DFT results

Q: What does DFT-PBEsol give for the (01-18) surface of Ca5Sm2Rh (space group R-3m)?
A: The work function is 3.08 eV.

Q: What does r²SCAN+rVV10 give for the (01-11) surface of Pt2Hg (space group P-3m1)?
A: The work function is 5.06 eV.

Task: estimate the DFT-r2SCAN result for the (114) surface of TaNi2B2 (space group I4/mmm).
Answer: work function 4.54 eV

Task: estimate the DFT-r2SCAN result for the (116) surface plane of TaW2B (space group I41/amd, #141).
Answer: work function 4.51 eV